We ran DFT (r2SCAN) on neutral V<sub>Sc</sub> in Sc<sub>2</sub>PdCu (P4/mmm) and found that its change in net magnetic moment per vacancy is 0.00 μB.

When a neutral Pt vacancy in MgPt2 (Fd-3m) is calculated with DFT (r2SCAN), the change in net magnetic moment per vacancy is 0.00 μB.

When neutral V<sub>S</sub> in KAg<sub>2</sub>SbS<sub>4</sub> (I-42m) is calculated with DFT (r2SCAN), the change in net magnetic moment per vacancy is 0.00 μB.

When neutral V<sub>N</sub> in ScTi<sub>3</sub>N<sub>4</sub> (R-3m) is calculated with DFT (r2SCAN), the change in net magnetic moment per vacancy is 0.00 μB.